compound	symmetry	system	method	remark	surface energy [J/m²]
TaNbN	P21/m	(010) surface, 7.7 Å film	TM	doubtful: it includes the strain energy of another functional's geometry	3.11
As1 Pt1 Sb1 (001)	P2_1/c, No. 14	9.4 Å thick layer	r2SCAN	-	0.84
Cd2Zn3Se5	R3m	(11-20) surface, 8.2 Å film	Stillinger-Weber (force field)	-	0.85
Mo6 Ta1 Ti2 (010)	C2/m, No. 12	13.2 Å thick layer	EAM (force field)	-	2.20
RaS2	C2/c	(010) surface, 9.6 Å film	r2SCAN	doubtful: it includes the strain energy of another functional's geometry	0.58
CdHg2Zn2Te5	C2	(100) surface, 5.0 Å film	AM05	doubtful: it includes the strain energy of another functional's geometry	0.31
Ca1 Ga2 Pt2 (100)	P4/nmm, No. 129	6.1 Å thick layer	r2SCAN+rVV10	-	1.34
La3In2Ga2	C2/m	(001) surface, 7.8 Å film	PET-OMAD-S (machine-learned potential)	-	0.73
Ti6TaIn5	Cmmm	(010) surface, 6.6 Å film	HSE06	doubtful: it includes the strain energy of another functional's geometry	1.44
Sc2C	P-3m1	(10-10) surface, 8.5 Å film	r2SCAN	doubtful: the cells may differ in a second way, such as a distortion that only some of them made, so their differences needn't come from the stated change	1.64
full-Heusler Ba2AuSb (110)	-	5.7 Å thick layer	PBEsol+D3	doubtful: it includes the strain energy of another functional's geometry	0.69
Au3 Mn1 (100)	I4/mmm, No. 139	8.0 Å thick layer	HSE06	doubtful: it includes the strain energy of another functional's geometry	1.10